Relaxed structures from a DFT study of a free-standing 1.32 nm thick (110) film of Os2Al3 (I4/mmm); 6 atomic layers

They can include metastable forms, forms that only their symmetry keeps from distorting, and reference structures, such as a clean host or a free molecule. Many lattices were held, and may come from another functional.

A film (18 Al and 12 Os atoms), relaxed in PBEsol:
30
Lattice="4.3928 0 0 2.1964 7.0801 0 0 0 26" pbc="T T F"
Al 2.196 2.795 7.373
Al 4.393 4.286 7.373
Al 2.196 0 7.55
Os 4.393 1.414 7.619
Os 2.196 5.666 7.619
Os 2.196 1.549 9.717
Al 4.393 2.797 9.691
Al 2.196 4.283 9.691
Os 4.393 5.531 9.717
Al 0 0 9.786
Al 2.196 0 11.886
Os 4.393 1.521 11.909
Al 2.196 2.781 11.9
Al 4.393 4.299 11.9
Os 2.196 5.559 11.909
Al 0 0 14.114
Os 2.196 1.521 14.091
Al 4.393 2.781 14.1
Al 2.196 4.299 14.1
Os 4.393 5.559 14.091
Al 2.196 0 16.214
Os 4.393 1.549 16.283
Al 2.196 2.797 16.309
Al 4.393 4.283 16.309
Os 2.196 5.531 16.283
Os 2.196 1.414 18.381
Os 4.393 5.666 18.381
Al 0 0 18.45
Al 4.393 2.795 18.627
Al 2.196 4.286 18.627

A film (18 Al and 12 Os atoms), relaxed in r2SCAN:
30
Lattice="4.3928 0 0 2.1964 7.0801 0 0 0 26" pbc="T T F"
Al 2.196 2.806 7.393
Al 4.393 4.274 7.393
Al 2.196 0 7.574
Os 4.393 1.446 7.588
Os 2.196 5.634 7.588
Os 2.196 1.549 9.714
Al 4.393 2.79 9.688
Al 2.196 4.29 9.688
Os 4.393 5.531 9.714
Al 0 0 9.756
Al 2.196 0 11.89
Os 4.393 1.526 11.903
Al 2.196 2.782 11.901
Al 4.393 4.298 11.901
Os 2.196 5.554 11.903
Al 0 0 14.11
Os 2.196 1.526 14.097
Al 4.393 2.782 14.099
Al 2.196 4.298 14.099
Os 4.393 5.554 14.097
Al 2.196 0 16.244
Os 4.393 1.549 16.286
Al 2.196 2.79 16.312
Al 4.393 4.29 16.312
Os 2.196 5.531 16.286
Al 0 0 18.426
Os 2.196 1.446 18.412
Os 4.393 5.634 18.412
Al 4.393 2.806 18.607
Al 2.196 4.274 18.607
